Calculated properties

AlN (P42/mnm), (110) surface, ending in half a plane of Al2N2 over AlN | DFT-r2SCAN | N surface-atom displacement along the outward normal, referenced to the slab center -0.10 Å | Al surface-atom displacement along the outward normal, referenced to the slab center -0.31 Å
tetragonal Zr3GeO8 (I-42m, no. 121), Sb on the Ge site | r²SCAN with HSE06 band edges | charge-state transition level (+1/−1) referenced to the VBM 3.97 eV | charge-state transition level (+1/−1) under the CBM 1.75 eV